DFT results

compound	case	theory	remark	log10 of the rate constant for desorption in s⁻¹ at 200 °C	log10 of the rate constant for desorption in s⁻¹ at 300 °C	log10 of the rate constant for desorption in s⁻¹ at 400 °C
dmbd adsorbed on Al/Ru-terminated RuAl(110)	dmbd: 2,3-dimethylbutadiene	detailed balance with unit sticking on rev-vdW-DF2	this method missed its lab check on binding energies	-5.3	-1.2	1.6
CF2CCHCCF adsorbed on Al/Cu-terminated θ-CuAl2(101)	-	detailed balance with unit sticking on optB88-vdW//rev-vdW-DF2	the same calculation in rev-vdW-DF2 missed its lab check on binding energies	-21.7	-14.4	-9.3
AlCl on the Al/Cu-terminated η2-CuAl(001) surface, with a the longest and b the shortest cell axis	-	detailed balance with unit sticking on RPBE//rev-vdW-DF2	the same calculation in rev-vdW-DF2 missed its lab check on binding energies	1.7	4.2	5.9